First-principles data

ZrNiGa (P-62m, no. 189); MS-B86bl; DOS near EF (about ±0.4 eV) 0.468 states/eV per atom
SrTiIr (P4/nmm, no. 129), Mo_Ti, substitution level 1/8; r2SCAN; DOS near EF (about ±0.4 eV) 0.869 states/eV per atom
Au4InSb (P2/c, no. 13), In_Au^× (site 2 of 2), 24 atoms per supercell; r2SCAN; DOS near EF (about ±0.4 eV) 0.341 states/eV per atom
D88 Ti5Si3, Cu_Si, 16.7% Cu-doped; HSE06; DOS near EF (about ±0.4 eV) 0.495 states/eV per atom
Ba3Ti2O6 (I4/mmm, no. 139), Cd_Ti, substitution level 1/6; HSE06 (remark: doubtful: the average over energy may be far from the value at the Fermi level itself, and can even change the other way); DOS near EF (about ±0.4 eV) 0.125 states/eV per atom
Hf2Mn3Ga (P63/mmc, no. 194), Pb_Ga, substitution level 1/6; mBEEF; DOS near EF (about ±0.4 eV) 0.831 states/eV per atom
TaPd (P4/nmm), Al substituting for Ta, 1 in 16; HSE06; DOS near EF (about ±0.4 eV) 0.354 states/eV per atom
Hf3S5Te (P3m1, no. 156), Bi_Te, substitution level 1/4; r2SCAN+SOC (remark: doubtful); DOS near EF (about ±0.4 eV) 0.219 states/eV per atom